{"compound": "C15 LaOs2 (111)", "space_group": "Fd-3m", "method": "PBE", "work function [eV]": 2.4}
{"compound": "LiCu (211)", "space_group": "Pm-3m", "method": "r2SCAN+rVV10", "work function [eV]": 2.9}
{"compound": "Ba2Pt2Al", "space_group": "Immm", "system": "(001) surface", "method": "PBE", "work function [eV]": 1.9}
{"compound": "YO (100)", "space_group": "Fm-3m", "method": "PBE", "work function [eV]": 3.0}
{"compound": "CaB2", "space_group": "P6/mmm", "system": "(11-21) surface", "method": "PBE", "work function [eV]": 2.2}
{"compound": "CaPdSb (110)", "space_group": "F-43m", "method": "r2SCAN", "work function [eV]": 3.5}
{"compound": "Ta4N5 (001)", "space_group": "I4/m", "method": "r2SCAN+rVV10", "work function [eV]": 3.0}
{"compound": "Y2RuPd", "space_group": "Fm-3m", "system": "(110) surface", "method": "PBE", "work function [eV]": 3.5}
{"compound": "WOSe2 (110)", "space_group": "P4/mbm", "method": "r2SCAN+rVV10", "work function [eV]": 5.6}
{"compound": "L12 Zr3Al (111)", "method": "r2SCAN+rVV10", "work function [eV]": 4.2}
{"compound": "Ca3IrO (110)", "space_group": "Pm-3m", "method": "r2SCAN", "work function [eV]": 2.7}
{"compound": "epsilon-HfH2", "space_group": "I4/mmm", "system": "(101) surface", "method": "r2SCAN", "work function [eV]": 3.7}
{"compound": "Pa3Bi", "space_group": "I4/mmm", "system": "(100) surface", "method": "r2SCAN+rVV10", "work function [eV]": 3.6}
{"compound": "Li2Pd (11-21)", "space_group": "P6/mmm", "method": "r2SCAN", "work function [eV]": 3.1}
{"compound": "TiSiSe (101)", "space_group": "Pnma", "method": "r2SCAN+rVV10", "work function [eV]": 4.1}
{"compound": "La2YRh2", "space_group": "R-3", "system": "(01-12) surface", "method": "r2SCAN+rVV10", "work function [eV]": 2.9}